Computed values

## CoPdNi(100) surface (space group C2/m, #12), 15.9 Å slab
r²SCAN results
D(E) averaged from about 0.2 eV below to about 0.2 eV above E$_{F}$: 0.853 states/eV per atom
spin polarization near the Fermi level: -69.17 %
max. atomic spin moment m$_{s}$: 2.149 μB

## NbVC(010) surface (space group Pnma, #62), 8.9 Å slab
r²SCAN results
D(E) averaged from about 0.2 eV below to about 0.2 eV above E$_{F}$: 0.491 states/eV per atom

## Nb2WMoC4 (space group P3m1)
HSE results
D(E) averaged from about 0.2 eV below to about 0.2 eV above E$_{F}$: 0.345 states/eV per atom

## BaRhPdSb$_{2}$, (100) film, ca. 9 Å thick, in the ordered crystal's own setting
HSE results
D(E) averaged from about 0.2 eV below to about 0.2 eV above E$_{F}$: 0.533 states/eV per atom

## PtAu2 (space group P-3m1)
HSE results
D(E) averaged from about 0.2 eV below to about 0.2 eV above E$_{F}$: 0.301 states/eV per atom
average electron speed at the Fermi level: 11.44 10⁵ m/s

## YGeBi (space group Cmcm, #63)
vdW-DF3-opt2 results
D(E) averaged from about 0.2 eV below to about 0.2 eV above E$_{F}$: 0.388 states/eV per atom

## IrRh$_{4}$, (110) film, film thickness ~8 Å, {210}-oriented with respect to the parent cubic axes, Pt in place of the outermost Rh
HSE results
D(E) averaged from about 0.2 eV below to about 0.2 eV above E$_{F}$: 0.945 states/eV per atom

## VIr$_{3}$In$_{2}$ (space group P4/mmm, #123)
r²SCAN results
D(E) averaged from about 0.2 eV below to about 0.2 eV above E$_{F}$: 0.670 states/eV per atom

## Mg$_{4}$Ag$_{3}$Ge(11-20) surface (space group R-3m, #166), 11.6 Å slab
GGA-PBEsol results
D(E) averaged from about 0.2 eV below to about 0.2 eV above E$_{F}$: 0.361 states/eV per atom

## Ba$_{3}$MgAg$_{2}$(110) surface (space group P4/mmm, #123), 8.6 Å slab
HSE results
remark: doubtful
D(E) averaged from about 0.2 eV below to about 0.2 eV above E$_{F}$: 0.883 states/eV per atom

## VGeSb, (100) film, ca. 7 Å thick, in the ordered crystal's own setting
GGA-PBEsol results
D(E) averaged from about 0.2 eV below to about 0.2 eV above E$_{F}$: 0.659 states/eV per atom
spin polarization near the Fermi level: -6.82 %
max. atomic spin moment m$_{s}$: 1.484 μB

## TiNb4Ge3 (space group I4/mcm), (101) surface, 4.5 Å film
r²SCAN results
D(E) averaged from about 0.2 eV below to about 0.2 eV above E$_{F}$: 0.830 states/eV per atom

## Ca$_{3}$Pd$_{2}$Ga$_{3}$Ge(10-10) surface (space group P-62m, #189), 12.6 Å slab
LDA results
D(E) averaged from about 0.2 eV below to about 0.2 eV above E$_{F}$: 0.396 states/eV per atom

## Pd$_{7}$Ag$_{2}$, (10-11) film, film thickness ~11 Å, {311}-oriented with respect to the parent cubic axes, Cd in place of the outermost Ag
r²SCAN results
D(E) averaged from about 0.2 eV below to about 0.2 eV above E$_{F}$: 1.234 states/eV per atom

## Pd$_{7}$CuP$_{2}$(100) surface (space group I4/mmm, #139), 7.8 Å slab
r²SCAN results
D(E) averaged from about 0.2 eV below to about 0.2 eV above E$_{F}$: 0.496 states/eV per atom

## BaMoSbO6 (space group P312), (11-20) surface, 8.1 Å film
r2SCAN+D3(BJ)-ATM results
D(E) averaged from about 0.2 eV below to about 0.2 eV above E$_{F}$: 0.213 states/eV per atom